Calculated properties

With r²SCAN+U, we obtain for orthorhombic BaLa₂CoO₅ (Immm) a maximum spin moment within an atomic sphere of 2.49 μ_B.
Calculations on monoclinic Co(VO)₂(PO₄)₂ (P2₁/c) with r²SCAN+U yield a maximum spin moment within an atomic sphere of 2.61 μ_B and a stabilization energy of the best altermagnetic state over the best competing magnetic state of -6.2 meV per magnetic atom.
Calculations on orthorhombic MnPtZn₄ (Cmmm) with r²SCAN yield a maximum spin moment within an atomic sphere of 3.93 μ_B.
Calculations on tetragonal ScTa₂Fe₃ (P4/mmm) with r²SCAN yield a maximum spin moment within an atomic sphere of 1.42 μ_B.